First-principles data

| compound | space group | system | theory | remark | result |
|---|---|---|---|---|---|
| bcc molybdenum | - | vacancy-assisted diffusion of substitutional silicon on molybdenum sites, path: the lowest for long-range travel | GGA-PBEsol | a rival form or path lies close; this method missed its lab check | activation energy for migration under hydrostatic strain, volume change -1.5% 1.290 eV; activation energy for migration under hydrostatic strain, volume change +1.5% 1.309 eV; migration energy at -2% biaxial strain in the (110) plane for the most favorable orientation 1.151 eV; migration energy at +2% biaxial strain in the (110) plane for the most favorable orientation 1.186 eV; diffusion barrier for the most favourable orientation under uniaxial [100] loading, strain -1% 1.279 eV; diffusion barrier for the most favourable orientation under uniaxial [100] loading, strain +1% 1.280 eV |
| w-aluminum nitride | - | vacancy-assisted diffusion of substitutional phosphorus on nitrogen sites, path: the lowest for long-range travel within one plane, charge +1 | r²SCAN | a rival form or path lies close; not checked against measurements | activation energy for migration under hydrostatic strain, volume change -1.5% 5.032 eV; activation energy for migration under hydrostatic strain, volume change +1.5% 4.849 eV; hopping barrier for (001) biaxial strain of -2% 4.931 eV; hopping barrier for (001) biaxial strain of +2% 4.847 eV; diffusion barrier for the most favourable orientation under uniaxial [100] loading, strain -1% 4.894 eV; diffusion barrier for the most favourable orientation under uniaxial [100] loading, strain +1% 4.893 eV |
| zinc-blende Si0.5Ge0.5 | - | boron diffusing interstitially, an ordered alloy, path: the lowest for long-range travel, charge +1 | r²SCAN | a rival form or path lies close; not checked against measurements | activation energy for migration under hydrostatic strain, volume change -1.5% 0.646 eV; activation energy for migration under hydrostatic strain, volume change +1.5% 0.721 eV; migration energy at -2% biaxial strain in the (001) plane for the most favorable orientation 0.719 eV; migration energy at +2% biaxial strain in the (001) plane for the most favorable orientation 0.792 eV; diffusion barrier for the most favourable orientation under uniaxial [110] loading, strain -1% 0.695 eV; diffusion barrier for the most favourable orientation under uniaxial [110] loading, strain +1% 0.640 eV |
| BN | F-43m | C migration by the interstitial mechanism, path: the lowest for long-range travel, charge +2 | r²SCAN | not checked against measurements | activation energy for migration under hydrostatic strain, volume change -1.5% 1.494 eV; activation energy for migration under hydrostatic strain, volume change +1.5% 1.460 eV; migration energy at -2% biaxial strain in the (001) plane for the most favorable orientation 1.802 eV; migration energy at +2% biaxial strain in the (001) plane for the most favorable orientation 1.520 eV; diffusion barrier for the most favourable orientation under uniaxial [110] loading, strain -1% 1.587 eV; diffusion barrier for the most favourable orientation under uniaxial [110] loading, strain +1% 1.403 eV |
| wurtzite gallium nitride | - | chlorine diffusing interstitially, path: the lowest for long-range travel within one plane, charge -1 | r²SCAN | a rival form or path lies close; not checked against measurements | activation energy for migration under hydrostatic strain, volume change -1.5% 1.360 eV; activation energy for migration under hydrostatic strain, volume change +1.5% 1.179 eV; hopping barrier for (001) biaxial strain of -2% 1.588 eV; hopping barrier for (001) biaxial strain of +2% 0.980 eV; diffusion barrier for the most favourable orientation under uniaxial [100] loading, strain -1% 1.300 eV; diffusion barrier for the most favourable orientation under uniaxial [100] loading, strain +1% 1.211 eV |
| face-centered cubic gold | - | vacancy-assisted diffusion of substitutional copper on gold sites, path: the lowest for long-range travel | GGA-PBEsol | a rival form or path lies close; this method missed its lab check | activation energy for migration under hydrostatic strain, volume change -1.5% 0.667 eV; activation energy for migration under hydrostatic strain, volume change +1.5% 0.572 eV; migration energy at -2% biaxial strain in the (111) plane for the most favorable orientation 0.651 eV; migration energy at +2% biaxial strain in the (111) plane for the most favorable orientation 0.586 eV; diffusion barrier for the most favourable orientation under uniaxial [100] loading, strain -1% 0.604 eV; diffusion barrier for the most favourable orientation under uniaxial [100] loading, strain +1% 0.580 eV |
| silicon-I | - | vacancy-assisted diffusion of substitutional arsenic on silicon sites, path: the lowest for long-range travel, charge 0 | r²SCAN | a rival form or path lies close; this method missed its lab check | activation energy for migration under hydrostatic strain, volume change -1.5% 1.053 eV; activation energy for migration under hydrostatic strain, volume change +1.5% 1.240 eV; migration energy at -2% biaxial strain in the (001) plane for the most favorable orientation 1.130 eV; migration energy at +2% biaxial strain in the (001) plane for the most favorable orientation 1.351 eV; diffusion barrier for the most favourable orientation under uniaxial [110] loading, strain -1% 1.181 eV; diffusion barrier for the most favourable orientation under uniaxial [110] loading, strain +1% 1.135 eV |
| diamond-cubic germanium | - | bromine diffusing interstitially, path: the lowest for long-range travel, charge +1 | r²SCAN | this method missed its lab check | activation energy for migration under hydrostatic strain, volume change -1.5% 1.545 eV; activation energy for migration under hydrostatic strain, volume change +1.5% 1.481 eV; migration energy at -2% biaxial strain in the (001) plane for the most favorable orientation 1.419 eV; migration energy at +2% biaxial strain in the (001) plane for the most favorable orientation 1.381 eV; diffusion barrier for the most favourable orientation under uniaxial [110] loading, strain -1% 1.540 eV; diffusion barrier for the most favourable orientation under uniaxial [110] loading, strain +1% 1.527 eV |
| polar orthorhombic hafnium oxide | Pca21 | magnesium diffusing interstitially, path: the lowest for long-range travel along one line, charge +2 | r²SCAN | not checked against measurements | activation energy for migration under hydrostatic strain, volume change -1.5% 2.321 eV; activation energy for migration under hydrostatic strain, volume change +1.5% 2.395 eV; hopping barrier for (001) biaxial strain of +2% 2.491 eV; diffusion barrier under uniaxial [100] loading, strain -1% 2.343 eV; diffusion barrier under uniaxial [100] loading, strain +1% 2.378 eV |
| baddeleyite (zirconia) | - | silver diffusing interstitially, path: the lowest for long-range travel, charge +1 | r²SCAN | a rival form or path lies close; not checked against measurements | activation energy for migration under hydrostatic strain, volume change -1.5% 2.452 eV; activation energy for migration under hydrostatic strain, volume change +1.5% 2.268 eV; hopping barrier for (001) biaxial strain of -2% 2.607 eV; diffusion barrier under uniaxial [100] loading, strain -1% 2.390 eV; diffusion barrier under uniaxial [100] loading, strain +1% 2.336 eV |
| theta-alumina | - | vacancy-assisted diffusion of substitutional fluorine on oxygen sites, path: the lowest for long-range travel along one line, charge +1 | r²SCAN | a rival form or path lies close; a doubtful electronic state; not checked against measurements | activation energy for migration under hydrostatic strain, volume change -1.5% 3.531 eV; activation energy for migration under hydrostatic strain, volume change +1.5% 3.416 eV; hopping barrier for (001) biaxial strain of -2% 3.567 eV; hopping barrier for (001) biaxial strain of +2% 3.258 eV; diffusion barrier under uniaxial [100] loading, strain -1% 3.438 eV; diffusion barrier under uniaxial [100] loading, strain +1% 3.497 eV |
| 3C-SiC | F-43m | N migration by the interstitial mechanism, path: the lowest for long-range travel, charge +1 | r²SCAN | a change of spin could lower the barrier; not checked against measurements | activation energy for migration under hydrostatic strain, volume change -1.5% 2.678 eV; activation energy for migration under hydrostatic strain, volume change +1.5% 2.738 eV; migration energy at -2% biaxial strain in the (001) plane for the most favorable orientation 2.645 eV; migration energy at +2% biaxial strain in the (001) plane for the most favorable orientation 2.739 eV; diffusion barrier for the most favourable orientation under uniaxial [110] loading, strain -1% 2.677 eV; diffusion barrier for the most favourable orientation under uniaxial [110] loading, strain +1% 2.687 eV |
| Rh | Fm-3m | Mo migration by the vacancy mechanism, path: the lowest for long-range travel, on Rh's site, paired with a vacancy of Rh | GGA-PBEsol | this method missed its lab check | activation energy for migration under hydrostatic strain, volume change -1.5% 2.140 eV; activation energy for migration under hydrostatic strain, volume change +1.5% 2.028 eV; migration energy at -2% biaxial strain in the (111) plane for the most favorable orientation 2.170 eV; migration energy at +2% biaxial strain in the (111) plane for the most favorable orientation 1.942 eV; diffusion barrier for the most favourable orientation under uniaxial [100] loading, strain -1% 2.046 eV; diffusion barrier for the most favourable orientation under uniaxial [100] loading, strain +1% 1.976 eV |
| ordered Hf0.5Zr0.5O2 | Pc | indium diffusing interstitially, an ordered alloy, path: the lowest for long-range travel along one line, charge +3 | r²SCAN | depends on the cell's size; a rival form or path lies close; not checked against measurements | activation energy for migration under hydrostatic strain, volume change -1.5% 2.286 eV; activation energy for migration under hydrostatic strain, volume change +1.5% 2.290 eV; hopping barrier for (001) biaxial strain of +2% 2.292 eV; diffusion barrier under uniaxial [100] loading, strain -1% 2.291 eV; diffusion barrier under uniaxial [100] loading, strain +1% 2.272 eV |
| quartz (silica) | P3221 | zinc diffusing interstitially, path: the lowest for long-range travel along one line, charge +2 | r²SCAN | not checked against measurements | activation energy for migration under hydrostatic strain, volume change -1.5% 0.066 eV; activation energy for migration under hydrostatic strain, volume change +1.5% 0.081 eV; hopping barrier for (001) biaxial strain of -2% 0.076 eV; hopping barrier for (001) biaxial strain of +2% 0.072 eV; diffusion barrier for the most favourable orientation under uniaxial [100] loading, strain -1% 0.055 eV; diffusion barrier for the most favourable orientation under uniaxial [100] loading, strain +1% 0.084 eV |
| cubic Y2O3 | Ia-3 | Ge migration by the interstitial mechanism, path: the lowest for long-range travel, charge +4 | r²SCAN | not checked against measurements | activation energy for migration under hydrostatic strain, volume change -1.5% 1.917 eV; activation energy for migration under hydrostatic strain, volume change +1.5% 2.104 eV; migration energy at -2% biaxial strain in the (001) plane for the most favorable orientation 1.742 eV; migration energy at +2% biaxial strain in the (001) plane for the most favorable orientation 1.876 eV; diffusion barrier for the most favourable orientation under uniaxial [110] loading, strain -1% 1.912 eV; diffusion barrier for the most favourable orientation under uniaxial [110] loading, strain +1% 1.933 eV |
| quartz-type germanium dioxide | - | fluorine diffusing interstitially, path: the lowest for long-range travel along one line, charge -1 | r²SCAN | a rival form or path lies close; not checked against measurements | activation energy for migration under hydrostatic strain, volume change -1.5% 0.215 eV; activation energy for migration under hydrostatic strain, volume change +1.5% 0.294 eV; hopping barrier for (001) biaxial strain of -2% 0.161 eV; hopping barrier for (001) biaxial strain of +2% 0.384 eV; diffusion barrier for the most favourable orientation under uniaxial [100] loading, strain -1% 0.229 eV; diffusion barrier for the most favourable orientation under uniaxial [100] loading, strain +1% 0.276 eV |
| zincite (zinc oxide) | - | vacancy-assisted diffusion of substitutional aluminum on zinc sites, path: the lowest for long-range travel within one plane, charge -1 | r²SCAN | a rival form or path lies close; not checked against measurements | activation energy for migration under hydrostatic strain, volume change -1.5% 1.800 eV; activation energy for migration under hydrostatic strain, volume change +1.5% 1.939 eV; hopping barrier for (001) biaxial strain of -2% 1.689 eV; hopping barrier for (001) biaxial strain of +2% 2.041 eV; diffusion barrier for the most favourable orientation under uniaxial [100] loading, strain -1% 1.797 eV; diffusion barrier for the most favourable orientation under uniaxial [100] loading, strain +1% 1.849 eV |
| osbornite (titanium nitride) | - | boron diffusing interstitially, path: the lowest for long-range travel | GGA-PBEsol | a rival form or path lies close; not checked against measurements | activation energy for migration under hydrostatic strain, volume change -1.5% 1.303 eV; activation energy for migration under hydrostatic strain, volume change +1.5% 1.195 eV; migration energy at -2% biaxial strain in the (001) plane for the most favorable orientation 1.241 eV; migration energy at +2% biaxial strain in the (001) plane for the most favorable orientation 0.988 eV; diffusion barrier for the most favourable orientation under uniaxial [100] loading, strain -1% 1.190 eV; diffusion barrier for the most favourable orientation under uniaxial [100] loading, strain +1% 1.181 eV |
| fcc aluminum | - | vacancy-assisted diffusion of substitutional zinc on aluminum sites, path: the lowest for long-range travel | GGA-PBEsol | a rival form or path lies close; this method missed its lab check | activation energy for migration under hydrostatic strain, volume change -1.5% 0.583 eV; activation energy for migration under hydrostatic strain, volume change +1.5% 0.539 eV; migration energy at -2% biaxial strain in the (111) plane for the most favorable orientation 0.565 eV; migration energy at +2% biaxial strain in the (111) plane for the most favorable orientation 0.504 eV; diffusion barrier for the most favourable orientation under uniaxial [100] loading, strain -1% 0.552 eV; diffusion barrier for the most favourable orientation under uniaxial [100] loading, strain +1% 0.524 eV |
| anatase titanium dioxide | - | magnesium diffusing interstitially, path: the lowest for long-range travel, charge +2 | r²SCAN | not checked against measurements | activation energy for migration under hydrostatic strain, volume change -1.5% 0.671 eV; activation energy for migration under hydrostatic strain, volume change +1.5% 0.601 eV; hopping barrier for (001) biaxial strain of -2% 0.506 eV; hopping barrier for (001) biaxial strain of +2% 0.777 eV; diffusion barrier for the most favourable orientation under uniaxial [100] loading, strain -1% 0.569 eV; diffusion barrier for the most favourable orientation under uniaxial [100] loading, strain +1% 0.628 eV |
| fcc copper | - | fluorine diffusing interstitially, path: the lowest for long-range travel | GGA-PBEsol | this method missed its lab check | activation energy for migration under hydrostatic strain, volume change -1.5% 0.202 eV; activation energy for migration under hydrostatic strain, volume change +1.5% 0.201 eV; migration energy at -2% biaxial strain in the (111) plane for the most favorable orientation 0.135 eV; migration energy at +2% biaxial strain in the (111) plane for the most favorable orientation 0.098 eV; diffusion barrier for the most favourable orientation under uniaxial [100] loading, strain -1% 0.202 eV; diffusion barrier for the most favourable orientation under uniaxial [100] loading, strain +1% 0.202 eV |
| hcp ruthenium | P63/mmc | vacancy-assisted diffusion of substitutional manganese on ruthenium sites, path: the lowest for long-range travel | GGA-PBEsol | a rival form or path lies close; this method missed its lab check | activation energy for migration under hydrostatic strain, volume change -1.5% 2.081 eV; activation energy for migration under hydrostatic strain, volume change +1.5% 1.998 eV; diffusion barrier for the most favourable orientation under uniaxial [100] loading, strain -1% 2.018 eV; diffusion barrier for the most favourable orientation under uniaxial [100] loading, strain +1% 1.987 eV |
| MnP-type nickel monosilicide | Pnma | nitrogen diffusing interstitially, path: the lowest for long-range travel along one line | GGA-PBEsol | a rival form or path lies close; not checked against measurements | activation energy for migration under hydrostatic strain, volume change -1.5% 0.850 eV; activation energy for migration under hydrostatic strain, volume change +1.5% 0.757 eV; hopping barrier for (001) biaxial strain of +2% 0.854 eV; diffusion barrier under uniaxial [100] loading, strain -1% 0.922 eV; diffusion barrier under uniaxial [100] loading, strain +1% 0.704 eV |
| rock-salt zirconium nitride | Fm-3m | vacancy-assisted diffusion of substitutional oxygen on nitrogen sites, path: the lowest for long-range travel | GGA-PBEsol | a rival form or path lies close; not checked against measurements | activation energy for migration under hydrostatic strain, volume change -1.5% 3.807 eV; activation energy for migration under hydrostatic strain, volume change +1.5% 3.451 eV; migration energy at -2% biaxial strain in the (001) plane for the most favorable orientation 3.821 eV; migration energy at +2% biaxial strain in the (001) plane for the most favorable orientation 2.990 eV; diffusion barrier for the most favourable orientation under uniaxial [100] loading, strain -1% 3.603 eV; diffusion barrier for the most favourable orientation under uniaxial [100] loading, strain +1% 3.495 eV |
| rutile SnO2 | P42/mnm | Ti migration by the vacancy mechanism, path: the lowest for long-range travel along one line, on Sn's site, paired with a vacancy of Sn, charge -4 | r²SCAN | not checked against measurements | activation energy for migration under hydrostatic strain, volume change -1.5% 3.319 eV; activation energy for migration under hydrostatic strain, volume change +1.5% 3.305 eV; hopping barrier for (001) biaxial strain of -2% 3.321 eV; hopping barrier for (001) biaxial strain of +2% 3.139 eV; diffusion barrier for the most favourable orientation under uniaxial [100] loading, strain -1% 3.234 eV; diffusion barrier for the most favourable orientation under uniaxial [100] loading, strain +1% 3.222 eV |
| diamond (carbon) | - | copper diffusing interstitially, path: the lowest for long-range travel, charge 0 | r²SCAN | a rival form or path lies close; this method missed its lab check | activation energy for migration under hydrostatic strain, volume change -1.5% 0.166 eV; activation energy for migration under hydrostatic strain, volume change +1.5% 0.253 eV; migration energy at -2% biaxial strain in the (001) plane for the most favorable orientation 0.127 eV; migration energy at +2% biaxial strain in the (001) plane for the most favorable orientation 0.294 eV; diffusion barrier for the most favourable orientation under uniaxial [110] loading, strain -1% 0.240 eV; diffusion barrier for the most favourable orientation under uniaxial [110] loading, strain +1% 0.280 eV |
| cubic zinc sulfide | - | copper diffusing interstitially, path: the lowest for long-range travel, charge +1 | r²SCAN | not checked against measurements | activation energy for migration under hydrostatic strain, volume change -1.5% 0.480 eV; activation energy for migration under hydrostatic strain, volume change +1.5% 0.506 eV; migration energy at -2% biaxial strain in the (001) plane for the most favorable orientation 0.458 eV; migration energy at +2% biaxial strain in the (001) plane for the most favorable orientation 0.477 eV; diffusion barrier for the most favourable orientation under uniaxial [110] loading, strain -1% 0.480 eV; diffusion barrier for the most favourable orientation under uniaxial [110] loading, strain +1% 0.491 eV |
| zinc-blende gallium arsenide | F-43m | vacancy-assisted diffusion of substitutional yttrium on gallium sites, path: the lowest for long-range travel, charge -3 | r²SCAN | this method missed its lab check | activation energy for migration under hydrostatic strain, volume change -1.5% 2.326 eV; activation energy for migration under hydrostatic strain, volume change +1.5% 2.314 eV; migration energy at -2% biaxial strain in the (001) plane for the most favorable orientation 2.263 eV; migration energy at +2% biaxial strain in the (001) plane for the most favorable orientation 2.219 eV; diffusion barrier for the most favourable orientation under uniaxial [110] loading, strain -1% 2.306 eV; diffusion barrier for the most favourable orientation under uniaxial [110] loading, strain +1% 2.301 eV |
| alpha-titanium | P63/mmc | vacancy-assisted diffusion of substitutional germanium on titanium sites, path: the lowest for long-range travel within one plane | GGA-PBEsol | a rival form or path lies close; this method missed its lab check | activation energy for migration under hydrostatic strain, volume change -1.5% 0.943 eV; activation energy for migration under hydrostatic strain, volume change +1.5% 0.879 eV; hopping barrier for (001) biaxial strain of -2% 1.060 eV; hopping barrier for (001) biaxial strain of +2% 0.749 eV; diffusion barrier for the most favourable orientation under uniaxial [100] loading, strain -1% 0.874 eV; diffusion barrier for the most favourable orientation under uniaxial [100] loading, strain +1% 0.881 eV |
| C54 TiSi2 | Fddd | Ge migration by the vacancy mechanism, path: the lowest for long-range travel along one line, on Si's site, paired with a vacancy of Si | GGA-PBEsol | a rival form or path lies close; not checked against measurements | activation energy for migration under hydrostatic strain, volume change -1.5% 0.793 eV; activation energy for migration under hydrostatic strain, volume change +1.5% 0.755 eV; hopping barrier for (001) biaxial strain of -2% 0.791 eV; hopping barrier for (001) biaxial strain of +2% 0.757 eV; diffusion barrier under uniaxial [100] loading, strain -1% 0.802 eV; diffusion barrier under uniaxial [100] loading, strain +1% 0.748 eV |
| bixbyite indium oxide | Ia-3 | platinum diffusing interstitially, path: the lowest for long-range travel, charge +2 | r²SCAN | depends on the cell's size; a rival form or path lies close; not checked against measurements | activation energy for migration under hydrostatic strain, volume change -1.5% 1.471 eV; activation energy for migration under hydrostatic strain, volume change +1.5% 1.233 eV; migration energy at -2% biaxial strain in the (001) plane for the most favorable orientation 1.872 eV; migration energy at +2% biaxial strain in the (001) plane for the most favorable orientation 1.355 eV; diffusion barrier for the most favourable orientation under uniaxial [110] loading, strain -1% 1.377 eV; diffusion barrier for the most favourable orientation under uniaxial [110] loading, strain +1% 1.310 eV |